{"compound": "Al6Mn2Cr6ZrY2NdC6", "space_group": "Cm, No. 8", "method": "r2SCAN", "D_calc [g/cc]": 5.36, "decomposition energy ΔEd (compound minus competing phases) [meV atom⁻¹]": 35, "electronic density of states at the Fermi level N(EF) [per eV per atom]": 0.38}
{"compound": "Ir2U", "space_group": "P63/mmc, No. 194", "method": "r2SCAN", "D_calc [g/cc]": 19.26, "decomposition energy ΔEd (compound minus competing phases) [meV atom⁻¹]": 59, "cohesive energy per atom [eV atom⁻¹]": 7.19, "electronic density of states at the Fermi level N(EF) [per eV per atom]": 0.95, "lab value": "Ir2U (MgCu2 type (C15), Fd-3m): density = 19.62 g/cm³ (293 K, X-ray powder diffraction)"}
{"compound": "InCd2NaS4", "space_group": "R32, No. 155", "method": "r2SCAN+rVV10", "D_calc [g/cc]": 2.57, "decomposition energy ΔEd (compound minus competing phases) [meV atom⁻¹]": 274, "cohesive energy per atom [eV atom⁻¹]": 3.02}
{"compound": "In", "space_group": "I41/amd", "method": "r2SCAN", "D_calc [g/cc]": 7.05, "cohesive energy per atom [eV atom⁻¹]": 2.40, "electronic density of states at the Fermi level N(EF) [per eV per atom]": 0.432, "lab value": "In (I4/mmm): cohesive energy = 2.52 eV per atom (0 K); In (face-centred tetragonal, I4/mmm): density = 7.3 g/cm³ (293 K)"}
{"compound": "MgIn2SnTe4", "space_group": "I-42m", "method": "r2SCAN+rVV10", "D_calc [g/cc]": 5.74, "decomposition energy ΔEd (compound minus competing phases) [meV atom⁻¹]": 146, "cohesive energy per atom [eV atom⁻¹]": 2.95, "electronic density of states at the Fermi level N(EF) [per eV per atom]": 0.03}
{"compound": "cadmium pyroantimonate (Cd2Sb2O7)", "space_group": "P21, No. 4", "method": "r2SCAN", "D_calc [g/cc]": 6.96, "decomposition energy ΔEd (compound minus competing phases) [meV atom⁻¹]": 119, "cohesive energy per atom [eV atom⁻¹]": 3.86}
{"compound": "ScBi3As4", "space_group": "P4/mmm", "method": "r2SCAN+rVV10", "D_calc [g/cc]": 8.45, "decomposition energy ΔEd (compound minus competing phases) [meV atom⁻¹]": 276, "cohesive energy per atom [eV atom⁻¹]": 3.17, "electronic density of states at the Fermi level N(EF) [per eV per atom]": 0.49}
{"compound": "FeSi2O6", "space_group": "C2/c, No. 15", "method": "r2SCAN+U", "D_calc [g/cc]": 3.12, "decomposition energy ΔEd (compound minus competing phases) [meV atom⁻¹]": 89}
{"compound": "ZnCu3O4", "space_group": "P-4m2, No. 115", "method": "r2SCAN", "D_calc [g/cc]": 6.03, "decomposition energy ΔEd (compound minus competing phases) [meV atom⁻¹]": 31, "cohesive energy per atom [eV atom⁻¹]": 4.02}
{"compound": "TiTaNb3Te2Se6", "space_group": "P63/mmc", "method": "PBEsol", "D_calc [g/cc]": 7.62, "electronic density of states at the Fermi level N(EF) [per eV per atom]": 0.27}
{"compound": "P3O7", "space_group": "Pnma, No. 62", "method": "r2SCAN+rVV10", "D_calc [g/cc]": 2.83, "decomposition energy ΔEd (compound minus competing phases) [meV atom⁻¹]": 29, "cohesive energy per atom [eV atom⁻¹]": 5.15}
{"compound": "ZrInN", "space_group": "P-4m2, No. 115", "method": "r2SCAN", "D_calc [g/cc]": 7.12, "cohesive energy per atom [eV atom⁻¹]": 5.56, "electronic density of states at the Fermi level N(EF) [per eV per atom]": 0.36}
{"compound": "Mn2Co4Ga", "space_group": "P63/mmc", "method": "r2SCAN", "D_calc [g/cc]": 8.13, "decomposition energy ΔEd (compound minus competing phases) [meV atom⁻¹]": 116, "cohesive energy per atom [eV atom⁻¹]": 4.11, "electronic density of states at the Fermi level N(EF) [per eV per atom]": 0.38}
{"compound": "AlV", "space_group": "Cmmm, No. 65", "method": "r2SCAN", "D_calc [g/cc]": 4.45, "cohesive energy per atom [eV atom⁻¹]": 4.44, "electronic density of states at the Fermi level N(EF) [per eV per atom]": 0.371}
{"compound": "FeMn3Nb12", "space_group": "Fm-3, No. 202", "method": "r2SCAN", "D_calc [g/cc]": 8.09, "decomposition energy ΔEd (compound minus competing phases) [meV atom⁻¹]": 26, "cohesive energy per atom [eV atom⁻¹]": 5.71, "electronic density of states at the Fermi level N(EF) [per eV per atom]": 0.62}
{"compound": "Fe11O16", "space_group": "P2/m, No. 10", "method": "r2SCAN+U", "D_calc [g/cc]": 4.92, "decomposition energy ΔEd (compound minus competing phases) [meV atom⁻¹]": 27}
{"compound": "Mn5Al2Si3", "space_group": "Pmmm", "method": "r2SCAN", "D_calc [g/cc]": 5.41, "cohesive energy per atom [eV atom⁻¹]": 4.01, "electronic density of states at the Fermi level N(EF) [per eV per atom]": 0.343}
{"compound": "Sr2RuIO6", "space_group": "R-3", "method": "r2SCAN", "D_calc [g/cc]": 5.29, "decomposition energy ΔEd (compound minus competing phases) [meV atom⁻¹]": 51, "cohesive energy per atom [eV atom⁻¹]": 4.65}
{"compound": "Hg2Ti", "space_group": "P6/mmm, No. 191", "method": "r2SCAN+D4", "D_calc [g/cc]": 12.49, "decomposition energy ΔEd (compound minus competing phases) [meV atom⁻¹]": 139, "electronic density of states at the Fermi level N(EF) [per eV per atom]": 0.50}
{"compound": "Si2Sb3", "space_group": "P-6m2, No. 187", "method": "r2SCAN+rVV10", "D_calc [g/cc]": 5.41, "decomposition energy ΔEd (compound minus competing phases) [meV atom⁻¹]": 327, "cohesive energy per atom [eV atom⁻¹]": 3.28, "electronic density of states at the Fermi level N(EF) [per eV per atom]": 0.48}
{"compound": "RuW2C", "space_group": "P-3m1, No. 164", "method": "r2SCAN", "D_calc [g/cc]": 15.67, "decomposition energy ΔEd (compound minus competing phases) [meV atom⁻¹]": 142, "cohesive energy per atom [eV atom⁻¹]": 7.43, "electronic density of states at the Fermi level N(EF) [per eV per atom]": 0.49}
{"compound": "Hf6Ge", "space_group": "Cmcm, No. 63", "method": "r2SCAN", "D_calc [g/cc]": 12.70, "decomposition energy ΔEd (compound minus competing phases) [meV atom⁻¹]": 155, "cohesive energy per atom [eV atom⁻¹]": 6.16}
{"compound": "TaCrScO7", "space_group": "P1, No. 1", "method": "r2SCAN+rVV10", "D_calc [g/cc]": 4.22, "decomposition energy ΔEd (compound minus competing phases) [meV atom⁻¹]": 66, "cohesive energy per atom [eV atom⁻¹]": 6.36}
{"compound": "ZnFeAl2Te6", "space_group": "P1", "method": "r2SCAN+rVV10", "D_calc [g/cc]": 5.68, "decomposition energy ΔEd (compound minus competing phases) [meV atom⁻¹]": 72, "cohesive energy per atom [eV atom⁻¹]": 3.26, "electronic density of states at the Fermi level N(EF) [per eV per atom]": 0.04}
{"compound": "YLiS2", "space_group": "I-42d, No. 122", "method": "r2SCAN", "D_calc [g/cc]": 2.60, "cohesive energy per atom [eV atom⁻¹]": 4.79}
{"compound": "Fe3MoO6", "space_group": "Cm", "method": "r2SCAN+U", "D_calc [g/cc]": 5.12, "decomposition energy ΔEd (compound minus competing phases) [meV atom⁻¹]": 46}
{"compound": "In2MgSiN4", "space_group": "P21/c, No. 14", "method": "r2SCAN", "D_calc [g/cc]": 5.33, "decomposition energy ΔEd (compound minus competing phases) [meV atom⁻¹]": 58, "cohesive energy per atom [eV atom⁻¹]": 4.47}
{"compound": "PdCu2GeO5", "space_group": "Cmc21, No. 36", "method": "r2SCAN", "D_calc [g/cc]": 6.75, "decomposition energy ΔEd (compound minus competing phases) [meV atom⁻¹]": 51, "cohesive energy per atom [eV atom⁻¹]": 4.37, "electronic density of states at the Fermi level N(EF) [per eV per atom]": 0.06}
{"compound": "HfMg2As", "space_group": "P3, No. 143", "method": "r2SCAN+rVV10", "D_calc [g/cc]": 5.87, "decomposition energy ΔEd (compound minus competing phases) [meV atom⁻¹]": 86, "cohesive energy per atom [eV atom⁻¹]": 3.86, "electronic density of states at the Fermi level N(EF) [per eV per atom]": 0.37}
{"compound": "Ni2Sr2KO6", "space_group": "P1, No. 1", "method": "r2SCAN+U", "D_calc [g/cc]": 5.00, "decomposition energy ΔEd (compound minus competing phases) [meV atom⁻¹]": 37}
{"compound": "Rb3AgO(NO3)F", "space_group": "P-62m", "system": "no spin", "method": "r2SCAN", "D_calc [g/cc]": 3.89, "cohesive energy per atom [eV atom⁻¹]": 3.49}
{"compound": "In2TiC", "space_group": "P4/nmm, No. 129", "method": "r2SCAN", "D_calc [g/cc]": 6.56, "decomposition energy ΔEd (compound minus competing phases) [meV atom⁻¹]": 181, "cohesive energy per atom [eV atom⁻¹]": 4.58, "electronic density of states at the Fermi level N(EF) [per eV per atom]": 0.34}